First-principles data

formula & method & remark & minimum adsorbate–surface Nb–Si distance [angstrom] & shortest Nb-Nb bond length at the adsorbate/surface interface [angstrom] & minimum adsorbate–surface C–Si distance [angstrom] & minimum adsorbate–surface Cl–Nb distance [angstrom] & longest niobium-carbon bond length in the adsorbate [angstrom] & longest niobium-chlorine bond length in the adsorbate [angstrom] \\
\hline
surface-bound Nb(CH$_3$)$_2$Cl$_2$ on silicon-terminated NbSi$_2$(10$\bar{1}$2) & rev-vdW-DF2 & the surface itself rearranges; some starts fell apart, so it may be short-lived & 2.51 & 3.18 & 1.93 & 2.48 & 2.70 & 2.57 \\